Calculated properties

At the WC level, In2 Ni1 Pd1 Zn2 Zr4 in #38 (remark: doubtful: it includes the strain energy of another functional's geometry) shows an excess enthalpy over a mechanical mixture of Cmmm ZnZr2NiIn and Cmmm ZnZr2PdIn of 2.665 meV atom⁻¹.